When Ru substituting for Si at the coincidence interface of Si-terminated CoSi2(111) with β-Si3N4(0001) (one solute atom per 0.49 nm², matched at 4:1 surface cells, rotated by 0°, Si3N4 strained by -1.2% and -1.2%) is calculated with DFT-PBEsol (remark: not checked against measurements; an idealized interface, with no sites tried inside the Si3N4; depends on the coverage, as the cell is narrow), the impurity segregation energy at the most favourable site with respect to a substitutional lattice site in bulk CoSi2 (negative = exothermic) is -0.41 eV.
We ran DFT-PBEsol on Ru substituting for Si at the Σ9 (221)[1-10] symmetric tilt grain boundary in fluorite CoSi2 (one solute atom per 1.27 nm²) (remark: not checked against measurements; the solute relaxes over 1 Å off that site) and found that its impurity segregation energy at the most favourable site with respect to a substitutional lattice site in bulk CoSi2 (negative = exothermic) is -1.41 eV.
When Ru substituting for Co at the coincidence interface of Si-terminated CoSi2(111) with Ru(0001) (one solute atom per 0.86 nm², matched at 7:13 surface cells, rotated by 5.2°, Ru strained by 2% and 2%) is calculated with RPBE (remark: not checked against measurements; an idealized interface, with no sites tried inside the Ru), the impurity segregation energy at the most favourable site with respect to a substitutional lattice site in bulk CoSi2 (negative = exothermic) is -1.21 eV.